DFT results

PBEsol+D3(BJ)-ATM gives orthorhombic In2Ga2SbP3 (Cmm2, orthorhombic) a polycrystalline longitudinal sound velocity of 4.788 km s⁻¹, a polycrystalline transverse sound velocity of 2.604 km s⁻¹ and an elastic Debye temperature θD of 299.7 K.
MACE-MPA-0 (machine-learned potential) predicts that orthorhombic Ga4AlSb3As2 (Imm2, orthorhombic) has a polycrystalline longitudinal sound velocity of 4.171 km s⁻¹, a polycrystalline transverse sound velocity of 2.325 km s⁻¹ and an elastic Debye temperature θD of 256.3 K.